cubic NdCdMg2 in Fm-3m, cubic
functional: DFT-HSE06
remark: doubtful: the run may have ended in a false, metastable or unconverged electronic or spin state
net magnetization: 0.99 μB per atom

monoclinic FeRbSe2 in C2/c, monoclinic, (010) plane strained biaxially by -0.8%
functional: DFT-PBEsol
net magnetization: 0.00 μB per atom

tetragonal AlCoGe in P4/nmm, tetragonal, (110) plane strained biaxially by +2%
functional: DFT-HSE06
net magnetization: 0.27 μB per atom

BaSrRuCdO6 in Cm
functional: DFT-r2SCAN
net magnetization: 0.20 μB per atom